crystal & case & method & remark & result \\
\hline
N in place of Ge at the interface of NiGe(001) on Ge(001) & 1.03×10¹⁴ per cm² & r2SCAN & another sort of site lies lower; the Fermi level reaches a band edge; an idealized interface; this method failed its lab check & electron Schottky barrier height 0.30 eV; hole Schottky barrier height 0.05 eV \\
GaSb/InAs$_{0.1875}$P$_{0.625}$Sb$_{0.1875}$ (substrate: GaSb(001)) & - & HSE06 with spin–orbit coupling & - & barrier height for electrons going from the first layer to the second layer -0.562 eV; barrier height for holes going from the first layer to the second layer 0.549 eV; computed band gap of the first layer 0.589 eV; computed band gap of the second layer 0.576 eV \\
interface between Os(0001) and diamond-type C(001) & - & r2SCAN+rVV10 & - & interfacial separation 1.96 Å \\
BaO$_2$(001) (I4/mmm) grown on Ba$_3$As$_2$O$_8$(01-12) (R-3m) & - & r2SCAN+rVV10 with HSE06 band edges & - & barrier height for holes going from the film to the substrate 1.68 eV; barrier height for electrons going from the substrate to the film -0.73 eV \\
a-Lu$_{0.6}$Zr$_{0.4}$O$_{1.03}$N$_{0.44}$ deposited on GaN & - & r2SCAN & a learned potential made the glass & dielectric layer mass density 7.649 g cm⁻³; optical dielectric constant of the insulator 4.743 \\
interfacial Al occupying an Ge-or-Si site in the PtSi(110)/Si$_{0.5}$Ge$_{0.5}$(111) contact & 1.25×10¹⁴ per cm² & HSE06 & the Fermi level reaches a band edge; an idealized interface; the same calculation in r2SCAN failed its lab check & electron Schottky barrier height 0.97 eV; hole Schottky barrier height -0.05 eV \\
RuP$_2$(010) (Pnnm) grown on CuCl(110) (F-43m) & - & r2SCAN+rVV10 with HSE06 band edges & - & barrier height for holes going from the film to the substrate -0.11 eV; barrier height for electrons going from the substrate to the film -1.43 eV \\
Pt(111)/ML PdS$_2$ & - & r2SCAN+rVV10 & the sheet didn't stay whole & unrelaxed W$_{sep}$ 1.672 J/m²; interfacial spacing 2.165 Å; work function Φ of the contact 5.836 eV; vacuum level shift on adding the 2D layer -0.801 eV \\